First-principles data

compound; space group; system; theory; remark; D(E) averaged from about 0.4 eV below to about 0.4 eV above E_F [states/eV per atom]
Hf₄ZrSe₉Te; P3m1; neutral Se vacancy (VSe) (site 5 of 9), 45-atom supercell; PBE+D3(BJ); doubtful; 0.234
Si₂CGe; P3m1; -; GFN1-xTB (tight binding); -; 0.079
La₃ScGe₄Si₄; C222; -; PBE; -; 0.420
CuS₂; Pa3̄; Se dopant on a S site (SeS), 1 in every 16 substituted; AM05; -; 0.495
ZrN; I4/mmm; neutral N vacancy, under -0.75% of biaxial strain in the (001) plane, 32-atom cell; PBE; -; 0.358
ordered Zr₀.₅Ti₀.₅Si₂; F222; -; PBEsol; -; 0.363
Ba₂TiTaO₆; Cmmm; F dopant on an O site (FO) (next to 2 Ti), 1 in every 18 substituted; PBEsol; -; 0.250
Zr₂Ga; I4/mcm; -; PBE; -; 1.024